Simulation summary

1. reaction RuH2(PF3)4(g) + SiH3N(CH3)2(g) → RuSi(s) + 4 PF3(g) + CH3NCH2(g) + 3 H2(g): r²SCAN+rVV10//rev-vdW-DF2 (remark: this method missed its lab check, putting depositions too far uphill) reaction energy (electronic) 3.32 eV, Gibbs free energy of reaction at 200 °C and 1 bar partial pressure of each gas -1.22 eV, Gibbs free energy of reaction at 300 °C and 1 bar partial pressure of each gas -2.05 eV, Gibbs free energy of reaction at 400 °C and 1 bar partial pressure of each gas -2.88 eV
2. the reaction Mo(cyclo[C(CHCH3)CHCHCHCHCH])(PhEt)* → Mo(PhEt)* + cyclo[C(CHCH3)CHCHCHCHCH]* on Mo(321), PhEt: ethylbenzene: harmonic transition-state theory on rev-vdW-DF2 (remark: this method missed its lab check on barriers; close to its periodic image, so may depend on the cell's size; only an estimate, as no saddle converged) log10 of the forward rate constant in s⁻¹ at 200 °C -6.1, log10 of the forward rate constant in s⁻¹ at 300 °C -2.7, log10 of the forward rate constant in s⁻¹ at 400 °C -0.2
3. amorphous In-Ga-Zn oxide (In:Ga:Zn = 4:2:3), O atom (bonded to 1 In and 2 Ga at 1.83 to 2.15 Å), defect-free, quenched sample 1: r²SCAN with semicore states (remark: such values missed their lab check; a learned potential made the glass) ¹⁷O C_Q -2.95 MHz
4. Ir(111) (clean surface), C atom (in C14H17Ru; bonded to H and 2 C, and to Ir of the surface; one of 2 alike) of reacted Ru(EtCp)2 (split into C14H17Ru (on Ir) and H (on Ir)), 0.98 nm⁻² coverage: PBEsol ΔSCF on r²SCAN+rVV10 geometries (remark: not checked against measurements; other products may be lower) shift in carbon 1s binding energy from that of carbon bonded to H, 2 C and Ru in gaseous bis(ethylcyclopentadienyl)ruthenium, 1.43, 1.43 and 2.18 Å from its non-hydrogen neighbors, once the adsorbate-free surface's work function is added -0.12 eV
5. gas-phase reaction MoCl3(OiPr)2 → MoCl3(OiPr) + OiPr: a collision-limit estimate on CCSD(T)//PBE0-D3(BJ) (remark: not checked against measurements) log10(k∞,max/s⁻¹) at 200 °C -10.7, log10(k∞,max/s⁻¹) at 300 °C -5.3, log10(k∞,max/s⁻¹) at 400 °C -1.4
6. disilicon dinitride oxide (Cmc21), H_i–C_N pair, charge state 0: r²SCAN average net Bader charge of 2 nitrogen atoms at a distance of 3.1 Å from the defect centre -2.31 e, average net Bader charge of 2 nitrogen atoms at a distance of 3.3 Å from the defect centre -2.31 e, Bader charge on a single O atom at 3.3 Å from the defect centre -1.64 e, Bader charge on a single Si atom at 4.2 Å from the defect centre 3.12 e, Bader charge on a single Si atom at 4.5 Å from the defect centre 3.13 e
7. homogeneous gas reaction ZrF4 + SiH2 → Zr(SiH2F)F3 (bond insertion): ωB97X-D3(BJ) molar reaction entropy Δ_rS at T = 298 K and p = 1 bar -127.3 J/(mol K), ΔZPE of reaction 15.5 kJ/mol
8. C6H8 (1,3-cyclohexadiene) adlayer on Ru(10-15), 1.35 nm² cell, chd: 1,3-cyclohexadiene: rev-vdW-DF2 (remark: not checked against measurements) mean adsorption energy per adsorbate at 0.7 per nm² (negative values mean binding) -3.05 eV, mean adsorption energy per adsorbate at 1.5 per nm² (negative values mean binding) -2.84 eV, mean adsorption energy per adsorbate at 3.0 per nm² (negative values mean binding) -2.49 eV
9. amorphous SiOₓ (x = 1.5) containing one interstitial La atom, q = 0, average of the lowest-energy sites of the cells: r²SCAN (remark: the glass is a bond-switching model) total spin moment M_tot 1 μ_B
10. gas-phase dissociative ionization e⁻ + Ni(CO)(CNMe) → Ni(CO)⁺ + CNMe + 2 e⁻, CNMe: methyl isocyanide: CCSD(T)//ωB97X-D3(BJ) (remark: not checked against measurements; some of this molecule's thresholds have a large triples correction) reaction threshold energy from thermochemistry at 0 K 9.95 eV
11. amorphous Si3N4 with 4.3 NH2 and 4.3 NH per 100 Å² of surface, reaction [C5H9O2]* + Hf(NMe2)4 → NMe2* + [C5H9O2]Hf(NMe2)3 (Hf(NMe2)4 = tetrakis(dimethylamido)hafnium) at a full inhibitor layer of pivalic acid (bound by tBuCOOH + NH2* → C5H9O2* + NH3; 3.4 per nm²), less one molecule per cell,, 1.16 nm² slab cell, gas phase at 10 Pa: transition-state theory on optB88-vdW//r²SCAN+rVV10 (remark: not checked against measurements; from a constrained structure, not a true saddle; its edge-sharing tetrahedra may be unusually reactive; one patch of a glass that a learned potential made; the final products' energy is unknown; the slab has a lower form; with estimated vibrations) log₁₀ of the net reaction rate per surface site (s⁻¹) at 150 °C, side reactions ignored -39.7, log₁₀ of the net reaction rate per surface site (s⁻¹) at 250 °C, side reactions ignored -33.4, log₁₀ of the net reaction rate per surface site (s⁻¹) at 350 °C, side reactions ignored -29.1
12. third intermediate in the aqueous cleavage of the Si-N bond of Si(NH2)3-NHCH3 (a cluster model of SiCN) by H3PO4, 3 further explicit waters, etchant at 1 mol/L, associative path; at this point: adduct: ωB97M-V/SMD//B3LYP-D4 Wiberg index of the scissile Si–N bond to the leaving group 0.45, net atomic charge of the silicon centre from intrinsic atomic orbitals 1.70 e, leaving N atom charge (IAO) -0.61 e